Calculated properties

μ-Nb₆Ni₇; PBE; net spin moment: 0.00 Bohr magnetons per atom
MnSi2B2O8 (P321); r2SCAN+U; net spin moment: 0.00 Bohr magnetons per atom
cubic Ca₃SiO (No. 221); r2SCAN+rVV10; net spin moment: 0.00 Bohr magnetons per atom
ScAl2 (P63/mmc); r2SCAN; net spin moment: 0.00 Bohr magnetons per atom
monoclinic PmMg₉Cd₆Bi₁₁ (No. 6); r2SCAN (remark: 4f moments left out); net spin moment: 0.00 Bohr magnetons per atom
tetragonal LaMgSb (No. 139); PBE; net spin moment: 0.00 Bohr magnetons per atom
Cs4CrP3 (I4/m); r2SCAN+rVV10; net spin moment: 0.25 Bohr magnetons per atom
cubic SmMgZn₄ (No. 216); PBE (remark: 4f moments left out); net spin moment: 0.00 Bohr magnetons per atom
tetragonal FeS (No. 131); r2SCAN; net spin moment: 0.00 Bohr magnetons per atom
monoclinic Na₁₄Bi₅ (No. 12); r2SCAN; net spin moment: 0.00 Bohr magnetons per atom
SrCrBi (P4/nmm); r2SCAN; net spin moment: 0.00 Bohr magnetons per atom
monoclinic LiOH·2H₂O (No. 6); r2SCAN+rVV10; net spin moment: 0.00 Bohr magnetons per atom
rhombohedral CdHfO₃ (No. 161); HSE06; net spin moment: 0.00 Bohr magnetons per atom
trigonal NaEuMo₂O₈ (No. 164); r2SCAN (remark: the magnetic order is undecided); net spin moment: 0.50 Bohr magnetons per atom
orthorhombic SmScF₆ (No. 74); PBE (remark: 4f moments left out); net spin moment: 0.00 Bohr magnetons per atom
tetragonal LaIrSnGe₂ (No. 107); r2SCAN; net spin moment: 0.00 Bohr magnetons per atom
orthorhombic RbNa₂P (No. 59); r2SCAN+rVV10; net spin moment: 0.00 Bohr magnetons per atom
double perovskite Sr2AlTaO6 (Fm-3m); r2SCAN; net spin moment: 0.00 Bohr magnetons per atom
tetragonal Y₂MgSi₂ (No. 127); r2SCAN; net spin moment: 0.00 Bohr magnetons per atom
Rb2CuInI6 (P21/c); r2SCAN+rVV10; net spin moment: 0.00 Bohr magnetons per atom
α-Hg₃S₂Cl₂; HSE06+D3; net spin moment: 0.00 Bohr magnetons per atom
cubic Ti₆ZnGe (No. 200); r2SCAN (remark: the magnetic order is undecided); net spin moment: 0.00 Bohr magnetons per atom
cubic NaBeAlF₆ (No. 216); r2SCAN; net spin moment: 0.00 Bohr magnetons per atom
tetragonal LiHCl₂ (No. 113); optB86b-vdW; net spin moment: 0.00 Bohr magnetons per atom